When the neutral oxygen vacancy (V_O) in K2NiPbN6O12 in #202 (44-atom cell, μi = μi(pure element)) is calculated with vdW-DF-cx (remark: doubtful: it includes the strain energy of another functional's geometry), the formation energy is 2.34 eV. We ran PET-OMat-S (machine-learned potential) on the neutral nitrogen vacancy (V_N) (site 1 of 7) in GaAl7N7As in #6 (32-atom cell, μi = μi(pure element)) and found that its formation energy is 4.70 eV. We ran GGA-PBEsol on the neutral magnesium vacancy (V_Mg) (next to 10 Mg and 2 Zn) in Mg5Zn in #155 (in the zinc-rich limit, using a cell of 48 atoms) and found that its formation energy is 0.85 eV. When a neutral Te vacancy (next to 3 Ta) in HfTaS2Te2 in P3m1 (24-atom cell, from the pure elements) is calculated with HSE06+D3(BJ) (remark: doubtful: it includes the strain energy of another functional's geometry), the formation energy is 1.87 eV. We ran PET-MAD-S 1.6 (machine-learned potential) on a neutral carbon-on-silicon antisite defect (C_Si) (next to 4 Si) in Sn3Si4C3 in #8 (30-atom cell, μi = μi(pure element)) and found that its formation energy is -0.18 eV. When a neutral sulfur-on-selenium antisite defect (S_Se) (site 3 of 3) in In8Te3Se3S2 in #6 (32-atom cell, μi = μi(pure element)) is calculated with r²SCAN (remark: doubtful: it includes the strain energy of another functional's geometry), the formation energy is -0.09 eV. We ran HSE on a neutral Se vacancy (site 2 of 4) in Ge2SSe in Cm (48-atom cell, from the pure elements) (remark: doubtful: it includes the strain energy of another functional's geometry) and found that its formation energy is 2.37 eV. We ran HSE on a neutral silicon-on-ruthenium antisite defect (Si_Ru) in MgRuSi4 in #69 (24-atom cell, μi = μi(pure element)) (remark: doubtful: it includes the strain energy of another functional's geometry) and found that its formation energy is 6.17 eV. When a neutral Ta-on-W antisite in Ta3W2N5 in P-6m2 (40-atom cell, from the pure elements) is calculated with PET-OMAD-S (machine-learned potential), the formation energy is -2.35 eV. When the neutral indium self-interstitial (In_i) in In2Ga2PAs3 in #42 (32-atom cell, μi = μi(pure element)) is calculated with PET-OMAD-S (machine-learned potential), the formation energy is 2.57 eV. We ran HSE on a neutral lithium-on-sodium antisite defect (Li_Na) in NaLi2AcP2 in #164 (54-atom cell, μi = μi(pure element)) (remark: doubtful: it includes the strain energy of another functional's geometry) and found that its formation energy is -0.35 eV. We ran HSE on the neutral niobium self-interstitial (Nb_i) in TaNbC2 in #187 (32-atom cell, μi = μi(pure element)) (remark: doubtful: it includes the strain energy of another functional's geometry) and found that its formation energy is 4.21 eV.